{"compound": "Li3Cr5MoF18", "space_group": "P321", "method": "r2SCAN+U", "maximum local magnetic moment [Bohr magnetons]": 3.15, "magnetization [T]": 0.56, "ferromagnetic stabilization energy relative to the lowest competing magnetic order [meV per magnetic atom]": -5.8}